Simulation summary

DFT (r2SCAN) run on LaCu2Zn (space group R3m, #160) finished: DOS at the Fermi level = 0.82 per eV per atom
DFT (r2SCAN) run on CuCoZrS4 (space group Imma, #74) finished: rate of change of the band gap with pressure = -10.4 meV/GPa, computed V(dE_g/dV) = 1.02 eV, computed hydrostatic deformation potential of the lowest direct gap (dE/d ln V) = 2.16 eV, hydrostatic bulk modulus = 97.9 GPa
DFT (r2SCAN) run on CoAu2Sn4 (space group C2/m, #12) finished: shortest Co–Sn bond length = 2.58 Å, shortest Au–Sn bond length = 2.76 Å
DFT (r2SCAN) run on Ti4AlC2Bi (space group P-6m2) finished: absorption cross section per particle volume (C_abs/V) for a small sphere immersed in water, 400 to 700 nm = 15 μm²/μm³, absorption cross section per particle volume (C_abs/V) for a small sphere immersed in water, 700 to 1350 nm = 5.7 μm²/μm³
r2SCAN+rVV10 run on SrCaIrZn (space group R3m, #160) finished: enthalpy of formation = -0.31 eV per atom
r2SCAN+U run on MgZn2Mn3O8 (space group P1, #1) finished: E above hull = 98 meV atom⁻¹, density ρ = 5.11 g/cm^3
DFT (r2SCAN) run on VIrPt2 (space group Ama2, #40) finished: largest spin magnetic moment in an atom-centered sphere = 0.83 Bohr magnetons, splitting between spin-up and spin-down bands averaged over the top 1 eV of filled states = 0.049 eV, mean spin splitting ⟨ΔE_s⟩ of the empty bands (lowest 1 eV) = 0.056 eV, energy by which the best altermagnetic configuration is favored over the best non-altermagnetic one = 3.9 meV per magnetic atom
DFT (r2SCAN) run on Na2Sr2Tl (space group I4/mmm) finished: shortest Sr–Tl bond length = 3.49 Å, first-neighbor distance r(Na–Na) = 3.59 Å
DFT (r2SCAN) run on Pd5Cu7 (space group C2/m, #12) finished: bare intraband plasma frequency ħω_p = 5.96 eV, lowest of the three principal unscreened plasma energies = 5.51 eV, plasmonic quality factor −ε_1/ε_2 at 633 nm = 0.57, solar absorptivity of the opaque material = 33 %, daylight transmittance of a 10 nm film = 27 %, hyperbolic bandwidth = 0.00 eV
r2SCAN+rVV10 run on YSnOS2 (space group P4/nmm, #129) finished: computed E_g = 0.00 eV
DFT (r2SCAN) run on Sr2Ag4In3Sn (space group P-4m2, #115) finished: interband imaginary permittivity ε″ at 3 eV = 6.5, interband imaginary permittivity ε″ at 5 eV = 4.4
r2SCAN + SOC run on BaAu2SnS4 (space group I222, #23) finished: valence-band spin splitting Δ_v = 23 meV, valence-band spin-splitting constant = 0.30 eV Å, conduction-electron spin splitting = 7 meV, conduction-band spin-splitting coefficient α = 0.26 eV Å